Calculated properties

Crystal, System, Method, Remark, Electron barrier shift (positive for an increase in effective work function) [eV]
interstitial H in a stack of amorphous HfO2 between W(110) electrodes with 6.2 more O per nm², "separation of 1.2 Å from the electrode's top atomic plane facing interface 1, areal concentration 8.8×10¹³ cm⁻²", r2SCAN, one site in one model; only its sign was checked against measurements, 0.02
O on N's site in a stack of monoclinic HfO2(010) between TiN(001) electrodes, "in the electrode's outer plane at interface 1, at a site bonded to 5 Ti, 9.4×10¹³ per cm²", LAK, one site in one model; only its sign was checked against measurements, -0.06
Cl in place of O in a stack of (010) monoclinic HfO2 between (111) Pt electrodes, "at interface 1, 2.1 Å away from the last atomic plane of the electrode, bonded to 2×Hf and 1×Pt, 9.4×10¹³ cm⁻²", r2SCAN, one site in one model; only its sign was checked against measurements, -0.24
interstitial O in a stack of amorphous Al2O3 between Ru(0001) electrodes, "1.4 Å from the electrode's outer plane at interface 1, 10.5×10¹³ per cm²", PBEsol, one site in one model; includes a wider rearrangement of the stack; only its sign was checked against measurements, -0.18
interstitial F in a stack of orthorhombic Hf0.5Zr0.5O2 between TiN(111) electrodes, "separation of 1.1 Å from the electrode's top atomic plane facing interface 1, areal concentration 6.3×10¹³ cm⁻²", PBEsol, one site in one model; the oxide holds a little charge at the Fermi level; only its sign was checked against measurements, 0.00
interstitial Cl in a stack of amorphous Al2O3 between Mo(110) electrodes, "2.6 Å from the electrode's outer plane at interface 1, 8.9×10¹³ per cm²", LAK, one site in one model; only its sign was checked against measurements, 0.21
Mg on Zr's site in a stack of monoclinic ZrO2(010) between TiN(001) electrodes with 5.5 more O per nm², "3.2 Å from the electrode's outer plane at interface 1, in the monoclinic ZrO2, at a site bonded to 7 O, 9.2×10¹³ per cm²", r2SCAN, one site in one model; only its sign was checked against measurements, 0.20
O vacancy in a stack of amorphous HfO2 and amorphous SiO2 between TiN(001) electrodes with 1.7 more O per nm², "4.1 Å from the electrode's outer plane at interface 2 (with the amorphous SiO2), in the amorphous SiO2, at a site bonded to 2 Si, 8.6×10¹³ per cm²", r2SCAN, one site in one model; only its sign was checked against measurements, 0.10
interstitial O in a stack of orthorhombic Hf0.5Zr0.5O2 between W(001) electrodes with 6.0 more O per nm², "in the electrode's outer plane at interface 2, 7.5×10¹³ per cm²", LAK, one site in one model; includes a wider rearrangement of the stack; only its sign was checked against measurements, -0.07
N on O's site in a stack of monoclinic HfO2(001) between Ti3AlC(001) electrodes, "1.7 Å from the electrode's outer plane at interface 1, at a site bonded to 2 Hf + 1 Ti, 7.5×10¹³ per cm²", LAK, one site in one model; the defect moves or rebonds away from this site; only its sign was checked against measurements, 0.13
interstitial H in a stack of amorphous Al2O3 between W(110) electrodes with 6.2 more O per nm², "separation of 1.2 Å from the electrode's top atomic plane facing interface 1, areal concentration 8.8×10¹³ cm⁻²", r2SCAN, one site in one model; only its sign was checked against measurements, 0.01
substitutional Al on the Hf site in the TaC(001)/m-HfO2(001)/TaC(001) metal–insulator–metal stack, "at interface 1, 2.2 Å away from the last atomic plane of the electrode, bonded to 1×C and 5×O, 7.5×10¹³ cm⁻²", LAK, one site in one model; only its sign was checked against measurements, 0.15
a Ta vacancy in a stack of amorphous HfO2 between TaN(001) electrodes with 4.8 more O per nm², "in the electrode's outer plane at interface 1, at a site bonded to 5 N + 1 O, 8.0×10¹³ per cm²", r2SCAN, one site in one model; includes a wider rearrangement of the stack; only its sign was checked against measurements, 0.16
Al on Ta's site in a stack of amorphous Al2O3 between TaN(001) electrodes with 4.8 more O per nm², "at interface 1, in the electrode monolayer next to the oxide, with 5 N–defect and 1 O–defect bonds, 8.0×10¹³ cm⁻²", HSE06, one site in one model; only its sign was checked against measurements, -0.06
interstitial H in a stack of monoclinic HfO2(010) between Mo(110) electrodes with 5.6 more O per nm², "in the electrode, 3.3 Å from interface 1, 9.4×10¹³ cm⁻²", HSE06, one site in one model; only its sign was checked against measurements, -0.01
H_i in a supercell of a-SiO2 between TiN(001) electrode slabs with an added 1.7 O per nm², "in the electrode, 3.2 Å from interface 1, 8.6×10¹³ cm⁻²", LAK, one site in one model; only its sign was checked against measurements, 0.00
"O vacancy (V_O) in an MIM stack of amorphous Al2O3 with TiN(001) electrodes, 5.2 more O atoms/nm²", "in amorphous Al2O3, 3.8 Å from the outermost electrode layer at interface 2, site with 3 Al nearest neighbours, areal density 8.6×10¹³ cm⁻²", LAK, one site in one model; includes a wider rearrangement of the stack; another form of the defect shifts it differently; only its sign was checked against measurements, -0.52
Ta on Si's site in a stack of amorphous SiO2 between TaN(001) electrodes with 4.0 more O per nm², "2.2 Å from the electrode's outer plane at interface 1, at a site bonded to 4 O, 8.0×10¹³ per cm²", LAK, one site in one model; the defect moves or rebonds away from this site; includes another atom's leaving its site; another form of the defect shifts it differently; only its sign was checked against measurements, -0.06
interstitial F in a stack of amorphous SiO2 between W(110) electrodes with 1.8 more O per nm², "separation of 1.6 Å from the electrode's top atomic plane facing interface 1, areal concentration 8.8×10¹³ cm⁻²", PBEsol, one site in one model; only its sign was checked against measurements, 0.05
interstitial F in a stack of amorphous SiO2 between Ru(0001) electrodes with 1.1 more O per nm², "in the electrode, 3.5 Å from interface 2, 10.5×10¹³ cm⁻²", LAK, one site in one model; only its sign was checked against measurements, -0.03
C interstitial in an Ru(0001)-electroded amorphous HfO2 stack, "separation of 1.0 Å from the electrode's top atomic plane facing interface 1, areal concentration 10.5×10¹³ cm⁻²", HSE06, one site in one model; run without spin; only its sign was checked against measurements, 0.12